First-principles data

Compound & System & Method & Remark & O Bader charge (ground state) [e] & net Bader charge of the core-ionized oxygen atom, core-hole charge included [e] \\
\hline
α-cristobalite SiO2(101) with 4.9 Q³ silanols/nm² & surface O atom (bonded to Si; accepting an H bond from N, accepting 2 H bonds from O; 0.1 Å below the adsorbate-free surface's top heavy atom) beside reacted HNEtMe (turned into C3H10N (with H from the slab, with no bond to the surface)), coverage 0.61 per nm² & r²SCAN on r²SCAN+rVV10 geometries & other products may be lower & -1.53 & -0.85 \\